* Ag3PO4 (P-3m1), +1% uniaxial strain along [11-20]: PBEsol softest optical mode frequency at q = 0 (negative if unstable) 37.59 cm^-1
* cobalt metal (Co) (Pm-3n): HSE06 (remark: doubtful: the run may have ended in a false, metastable or unconverged electronic or spin state) softest optical mode frequency at q = 0 (negative if unstable) -593.1 cm^-1